Calculated properties

baddeleyite-type HfO<sub>2</sub>, Ti-S pair (Ti<sub>Hf</sub>–S<sub>O</sub>), charge +1, spin 1/2, on the O site with 3 Hf at a mean 2.08 Å, about C1 symmetry, nucleus: S with 1 O at 2.27 Å, 1 Ti at 2.32 Å and 3 Hf at 2.49 to 2.87 Å, part of the defect and with the most spin by r²SCAN on HSE06 geometries (remark: this charge is never the stable one; the isotropic part lacks core polarization) → isotropic hyperfine parameter a for ³³S 61.7 MHz, ³³S anisotropic hf interaction constant b (A<sub>parallel</sub> = a<sub>iso</sub> + 2b) 50.9 MHz